Q: What does r2SCAN on HSE06 geometries give for Ta_Hf–Sc_Hf in HfO2 (space group Pca2_1) (defect charge +1, electron spin 1/2, point symmetry ~C1) (remark: the electron may be partly the host's own)?
A: The total hafnium spin population is -0.03 electrons, the total oxygen spin population is 1.04 electrons, the total scandium spin population is -0.01 electrons and the total tantalum spin population is 0.00 electrons.